DFT results

| Crystal | Space group | Case | Theory | Result |
|---|---|---|---|---|
| trigonal Sc₃PtZn₂ | P3̄m1, #164 | (213̄2) facet | r²SCAN | surface formation energy 1.5 J/m^2 |
| trigonal Sr₃As₂ | P3̄m1, #164 | no spin | r²SCAN | volume 34 Å³/atom |